Computed values

| Formula | Case | Method | Remark | Reaction energy per molecule relative to the uncoated surface and gas-phase molecules (negative = favorable) [eV] | SAM formation energy per area vs the unfunctionalized surface and gas-phase precursor (favorable when negative) [eV/nm²] |
|---|---|---|---|---|---|
| clean Ir(111) | ordered monolayer of the phosphonic acid C6H2F5O3P (R-PO(OH)2 → RPO3H* + ½ H2, R = pentafluorophenyl), packing density 3.14 molecules/nm², 2 per supercell | rev-vdW-DF2 | not checked against measurements; a thicker slab probably binds a little more strongly | -1.60 | -5.0 |